- TaVCo [P4/nbm]: MACE-MPA-0 (machine-learned potential) (remark: without LO-TO splitting) top zone-centre optical mode 258 cm⁻¹
- Co2Cu [P2/m]: EAM (force field) (remark: without LO-TO splitting) top zone-centre optical mode 307 cm⁻¹
- TiS2, nanosheet, biaxial strain ε∥ = +3%: SevenNet-l3i5 (machine-learned potential) (remark: without LO-TO splitting) top zone-centre optical mode 366 cm⁻¹
- ordered In0.5Al0.5As [P3m1], -1% equibiaxial strain in (11-20): PET-OMAD-S (machine-learned potential) (remark: without LO-TO splitting) top zone-centre optical mode 342 cm⁻¹
- In3Ga2AlP6 [Pm]: PBEsol (remark: without LO-TO splitting) top zone-centre optical mode 430 cm⁻¹
- C5H4F2OS2 [C2/c]: rVV10 (remark: without LO-TO splitting) top zone-centre optical mode 3090 cm⁻¹
- CoNi3 [I4/mmm]: PBEsol (remark: without LO-TO splitting) top zone-centre optical mode 291 cm⁻¹
- Ti2Pd5Cu [I4/mmm]: MACE-MPA-0 (machine-learned potential) (remark: without LO-TO splitting) top zone-centre optical mode 250 cm⁻¹
- UPb [Pm-3m]: rVV10 (remark: without LO-TO splitting) top zone-centre optical mode 99 cm⁻¹
- Ti2WGe2 [P4/mbm]: PBEsol (remark: without LO-TO splitting) top zone-centre optical mode 346 cm⁻¹
- Mn7Cr [I4/mmm]: MACE-MPA-0 (machine-learned potential) (remark: without LO-TO splitting) top zone-centre optical mode 230 cm⁻¹
- matlockite-type BaFCl [P4/nmm]: PBEsol (remark: without LO-TO splitting) top zone-centre optical mode 284 cm⁻¹